formula	space group	theory	ρ0 × λ (∥ c) [10⁻¹⁶ Ω m²]
YZr2Al	P4/mmm	r2SCAN	18.58